Calculated properties

At the HSE06 level, a F–Mg defect pair (F(O)–Mg(Ga)) in β-gallium sesquioxide (charge +1, spin 1/2, on the O site with 3 Ga at a mean 1.91 Å and the Ga site with 6 O at a mean 2.00 Å, about C1 symmetry, nucleus: Ga with 4 O at 1.80 to 1.92 Å, 1.92 Å from the atom with the most spin) (remark: the isotropic part lacks core polarization) shows an isotropic ⁶⁹Ga hyperfine coupling a of -76.3 MHz and an axial ⁶⁹Ga hyperfine coupling b (A∥ = a + 2b) of 2.21 MHz.